Calculated properties

a single Ni adatom at a close-packed step of Mo(110) by transition-state theory on r²SCAN+rVV10 (remark: this method missed its lab check on barriers; the slab's magnetism may be an artefact; the prefactor is assumed, and may be tenfold off) => rate constant k(25 °C) per path for descent of the step by the exchange mechanism 6.3e-05 s⁻¹, rate constant k(100 °C) per path for descent of the step by the exchange mechanism 0.12 s⁻¹, rate constant k(250 °C) per path for descent of the step by the exchange mechanism 680 s⁻¹, rate constant k(400 °C) per path for descent of the step by the exchange mechanism 81000 s⁻¹
a single Rh adatom at a close-packed step of Rh(100) by transition-state theory on RPBE with PBEsol's prefactor (remark: the same calculation in r2SCAN+rVV10 missed its lab check on barriers; the prefactor is assumed, and may be tenfold off) => rate constant k(25 °C) per path for descent of the step by the exchange mechanism 1.6e-05 s⁻¹, rate constant k(100 °C) per path for descent of the step by the exchange mechanism 0.046 s⁻¹, rate constant k(250 °C) per path for descent of the step by the exchange mechanism 410 s⁻¹, rate constant k(400 °C) per path for descent of the step by the exchange mechanism 62000 s⁻¹
single Ir adatom at an A step (with a square microfacet) of Ru(0001) by transition-state theory on r²SCAN+rVV10 with PBEsol's prefactor (remark: this method missed its lab check on barriers; the slab's magnetism may be an artefact; the prefactor is assumed, and may be tenfold off) => rate constant k(25 °C) per path for descent of the step by the exchange mechanism 13000 s⁻¹, rate constant k(100 °C) per path for descent of the step by the exchange mechanism 630000 s⁻¹, rate constant k(250 °C) per path for descent of the step by the exchange mechanism 5.1e+07 s⁻¹, rate constant k(400 °C) per path for descent of the step by the exchange mechanism 5.8e+08 s⁻¹
single Ir adatom at an Ti-substituted B-type step of Ir(111), with every second edge atom replaced by Ti by transition-state theory on RPBE with r²SCAN+rVV10's prefactor (remark: the same calculation in r2SCAN+rVV10 missed its lab check on barriers; the adatom is metastable, as it's lower once it enters or rearranges the surface; the added element's arrangement is assumed; the prefactor is assumed, and may be tenfold off) => rate constant k(25 °C) per path for descent of the step by the exchange mechanism 1.6e+09 s⁻¹, rate constant k(100 °C) per path for descent of the step by the exchange mechanism 7.1e+09 s⁻¹, rate constant k(250 °C) per path for descent of the step by the exchange mechanism 3.8e+10 s⁻¹, rate constant k(400 °C) per path for descent of the step by the exchange mechanism 9.8e+10 s⁻¹
one adsorbed Cu atom at an A-type step (square microfacet) of Cu(111) with an alternating Cu–Sb step edge by transition-state theory on r²SCAN+rVV10 (remark: this method missed its lab check on barriers; the adatom is metastable, as it's lower once it enters or rearranges the surface; the added element's arrangement is assumed; the prefactor is assumed, and may be tenfold off) => rate constant k(25 °C) per path for descent of the step by the exchange mechanism 92000 s⁻¹, rate constant k(100 °C) per path for descent of the step by the exchange mechanism 2.7e+06 s⁻¹, rate constant k(250 °C) per path for descent of the step by the exchange mechanism 1.3e+08 s⁻¹, rate constant k(400 °C) per path for descent of the step by the exchange mechanism 1.1e+09 s⁻¹
single Ir adatom at a close-packed step on vicinal W(110) by transition-state theory on PBEsol with r²SCAN+rVV10's prefactor (remark: the same calculation in r2SCAN+rVV10 missed its lab check on barriers; the prefactor is assumed, and may be tenfold off) => rate constant k(25 °C) per path for descent of the step by the exchange mechanism 3.6e-12 s⁻¹, rate constant k(100 °C) per path for descent of the step by the exchange mechanism 1.8e-07 s⁻¹, rate constant k(250 °C) per path for descent of the step by the exchange mechanism 0.042 s⁻¹, rate constant k(400 °C) per path for descent of the step by the exchange mechanism 40 s⁻¹
a single Au adatom at an A step (with a square microfacet) of Al(111) by transition-state theory on RPBE with r²SCAN+rVV10's prefactor (remark: the same calculation in r2SCAN+rVV10 missed its lab check on barriers; the prefactor is assumed, and may be tenfold off; only a scale, as the barrier is under 3 kT) => rate constant k(25 °C) per path for descent of the step by the exchange mechanism 3.5e+11 s⁻¹, rate constant k(100 °C) per path for descent of the step by the exchange mechanism 4.6e+11 s⁻¹, rate constant k(250 °C) per path for descent of the step by the exchange mechanism 6.4e+11 s⁻¹, rate constant k(400 °C) per path for descent of the step by the exchange mechanism 7.6e+11 s⁻¹
single Mo adatom at a close-packed step of fcc Co(100) by transition-state theory on r²SCAN+rVV10 with RPBE's prefactor (remark: this method missed its lab check on barriers; the adatom is metastable, as it's lower once it enters or rearranges the surface; the prefactor is assumed, and may be tenfold off) => rate constant k(25 °C) per path for descent of the step by the exchange mechanism 340000 s⁻¹, rate constant k(100 °C) per path for descent of the step by the exchange mechanism 8e+06 s⁻¹, rate constant k(250 °C) per path for descent of the step by the exchange mechanism 2.9e+08 s⁻¹, rate constant k(400 °C) per path for descent of the step by the exchange mechanism 2.1e+09 s⁻¹